{"compound": "amorphous InGaZnO₄ (a-InGaZnO₄)", "system": "Zn atom (bonded to 4 O; 3.51 Å from the defect) at an O vacancy (charge 0; the missing O was bonded to 1 In and 2 Ga; nearest metals Ga at 1.9 Å, In at 2.2 Å, Ga at 3.0 Å, In at 3.0 Å and Zn at 3.5 Å)", "method": "HSE06 on r2SCAN geometries", "remark": "such values missed their lab check; a learned potential made the glass; includes a lasting rearrangement of the glass", "zinc-67 quadrupolar coupling C_Q [MHz]": 17.8}